Computed values

When the reaction Ir(cod)(Cp)* + O* → Ir(cod)* + cyclo[CH(O)CHCHCHCH]* on Ir(211) (cod: 1,5-cyclooctadiene) is calculated with r²SCAN+rVV10//rev-vdW-DF2 (remark: the same calculation in rev-vdW-DF2 missed its lab check; an adsorbate's ring lies on the surface, and has nearly left its metal; the saddle is only one stage's, and another may be higher; the barrier may be far too high, as the path may not begin at the reactant's lowest pose; DFT didn't follow the whole path), the activation energy E_a (reference: reactants adsorbed separately) is 2.86 eV.
We ran RPBE//rev-vdW-DF2 on TiCl* + H* → Ti* + HCl* on Ti5Si3(0001) (mixed Si/Ti termination) (remark: the program warned about an electronic state; the path's real top is probably higher; probably too high; only an estimate, as no saddle converged; the top lies below the separated reactants or products) and found that its activation energy E_a (reference: reactants adsorbed separately) is 3.11 eV.
We ran RPBE//rev-vdW-DF2 on the reaction HfCp2N* + H* → HfCpN* + CpH* on Hf/N-terminated HfN(100) (remark: an adsorbate's ring lies on the surface, and has nearly left its metal; the saddle is only one stage's, and another may be higher; the barrier may be far too high, as the path may not begin at the reactant's lowest pose; DFT didn't follow the whole path) and found that its activation energy E_a (reference: reactants adsorbed separately) is 1.85 eV.
When the reaction SiCH3* + H* → CH4* + Si* on Sc/Si-terminated ScSi(010) (axes c < a < b) is calculated with optB88-vdW//rev-vdW-DF2 (remark: the same calculation in rev-vdW-DF2 missed its lab check; only an estimate, as no saddle converged), the activation energy E_a (reference: reactants adsorbed separately) is 1.13 eV.